DFT results

ωB97M-V//r2SCAN+rVV10 run on clean AlAs(110), neutral Ga atom on Al's site, 1.36 nm² cell (remark: r2SCAN+rVV10 missed its lab check) finished: ΔE_seg(L6→L1, the top layer), negative for favourable segregation = -0.22 eV, E_seg (layer 6 → layer 2), negative if favorable = 0.03 eV, total-energy difference E_3rd layer − E_6th layer = -0.01 eV, ΔE(6→4), negative when favorable = 0.00 eV